First-principles data

According to r2SCAN+D3(BJ), monoclinic Sb₂S₃ (diantimony trisulfide) [C2/m] ((001) plane strained biaxially by +3%) has a strain energy per atom of 9.006 meV atom⁻¹ and a ⟨σ∥⟩ (tension positive) of 1.800 GPa.